{"formula": "Si(OCH3)4 + OH → Si(OCH2)(OCH3)3 + H2O (abstraction, gas phase)", "xc": "transition-state theory with Eckart tunneling on PBE0-D3(BJ)//ωB97X-D3(BJ)", "remark": "overstated, as the saddle lies below the reactants", "log10 of the high-pressure-limit rate constant (cm³ molecule⁻¹ s⁻¹) at 100 °C": -9.5, "log10 of the high-pressure-limit rate constant (cm³ molecule⁻¹ s⁻¹) at 200 °C": -10.0, "log10 of the high-pressure-limit rate constant (cm³ molecule⁻¹ s⁻¹) at 300 °C": -10.4, "log10 of the high-pressure-limit rate constant (cm³ molecule⁻¹ s⁻¹) at 400 °C": -10.7}
{"formula": "N-doped monoclinic HfO2 (P21/c) with N on 3.12% of anion sites and charge-compensating vacancies on 1.56% of O sites", "case": "coherent with the polar phase's (001) plane at -2% biaxial strain, in its own energetically preferred orientation, Hf32O61N2 simulation cell", "xc": "r2SCAN", "remark": "not checked against measurements", "relative energy with respect to the ferroelectric Pca2_1 film [meV per formula unit]": -56.5}
{"formula": "an extra Pt atom in hydrogenated amorphous silicon nitride (SiN:H) with 20% H", "case": "charge +3, Fermi level at mid-gap, mean over cells' lowest sites", "xc": "r2SCAN+rVV10 on r2SCAN geometries", "remark": "not checked against measurements; the glass is a bond-switching model; charge or spin leaves the guest in some cells; the guest binds to a flaw of the glass in some cells", "solution energy referenced to bulk Pt [eV]": 6.15, "insertion energy relative to an isolated Pt atom [eV]": 0.04}
{"formula": "single W adatom on 1.5% biaxially tensile-strained Ti(0001)", "xc": "transition-state theory on RPBE", "remark": "not checked against measurements; functionals disagree on its spin; the prefactor is assumed, and may be tenfold off", "adatom-surface atom exchange rate per path at 25 °C [s⁻¹]": 0.39, "adatom-surface atom exchange rate per path at 100 °C [s⁻¹]": 220, "adatom-surface atom exchange rate per path at 250 °C [s⁻¹]": 330000, "adatom-surface atom exchange rate per path at 400 °C [s⁻¹]": 2e+07}
{"formula": "clean (110) surface of InP", "case": "reaction H2O(g) → OH* + H* (dissociative adsorption; OH goes to the In atom and H to the P atom) at two bonded surface atoms (bare In and bare P), 1.47 nm² surface cell", "xc": "r2SCAN+rVV10", "ΔZPE (adsorbed reactants → transition state) [eV]": -0.11, "zero-point energy correction to the transition-state energy relative to the separated reactants [eV]": -0.03, "zero-point vibrational energy (ZPVE) correction to the adsorption energy prior to reaction [eV]": 0.09, "zero-point correction to the reaction energy from the separated reactants to the product [eV]": -0.02}
{"formula": "beta-carborundum", "case": "Fe replacing Si (Fe_Si), 3C polytype, charge -1, spin 5/2, about Td symmetry, nucleus: Si with 4 C at 1.88 to 1.89 Å, 4.35 Å from the atom with the most spin, mean of 6 alike", "xc": "PBEsol on HSE06 geometries", "remark": "the isotropic part lacks core polarization", "²⁹Si isotropic hyperfine coupling constant [MHz]": -0.17, "axial component b of the ²⁹Si hyperfine tensor (A∥ = a + 2b) [MHz]": -0.15}
{"formula": "N diffusion along the Cu(111)/Ru(0001) coincidence interface", "case": "13:12 interface supercell, azimuthal rotation 16.1°, misfit strain of -2.7% and -2.7% taken up by Ru", "xc": "r2SCAN", "remark": "this method missed its lab check; an idealized interface; metastable, as the host can rebuild around the defect", "Ea along [-101], with any defect formation energy included [eV]": 1.24, "Ea along [1-21], with any defect formation energy included [eV]": 1.24, "activation energy difference relative to bulk diffusion, along the easiest direction [eV]": 0.16, "Qgb − Qv + E_seg (minimum over directions, E_seg < 0 for segregation) [eV]": -1.55}
{"formula": "freestanding ZrO2 membrane with (001) faces and 2 cation layers, derived from the tetragonal P42/nmc polymorph", "case": "top and bottom surfaces each with 2 H2O added per 26 Å², Miller indices of the 3.6 × 3.6 × 5.2 Å cell", "xc": "PBEsol on r2SCAN+rVV10 geometries", "remark": "not checked against measurements; it may have no barrier to the lower form; sensitive to the arrangement of H; only metastable", "absolute vacuum-level difference between the two surfaces [eV]": 0.59}